Calculated properties

[HSE06 hybrid DFT] orthorhombic Sc2ZrNiCu2Al3 (#38): formation energy per atom = -0.56 eV atom⁻¹
[r2SCAN+SOC] Ta3MoC4 (I4/mmm): formation energy per atom = -0.52 eV atom⁻¹
[r2SCAN meta-GGA] orthorhombic Cd2BiPO6 (#36) (remark: doubtful: it includes the strain energy of another functional's geometry): formation energy per atom = -1.76 eV atom⁻¹
[SevenNet-l3i5 (machine-learned potential)] tetragonal Ti3Fe4Ga (#123): formation energy per atom = -0.45 eV atom⁻¹
[mBEEF] Mg2PbHg4Te7 (R3m) (remark: doubtful: it includes the strain energy of another functional's geometry): formation energy per atom = -0.47 eV atom⁻¹
[MS0] cubic double perovskite lead indium niobate: formation energy per atom = -1.84 eV atom⁻¹
[SCAN] trigonal Hf4MoSe8Te2 (#156) (remark: doubtful: it includes the strain energy of another functional's geometry): formation energy per atom = -1.09 eV atom⁻¹
[N12] rhombohedral ZnMoH6 (#166) (remark: doubtful: it includes the strain energy of another functional's geometry): formation energy per atom = 0.50 eV atom⁻¹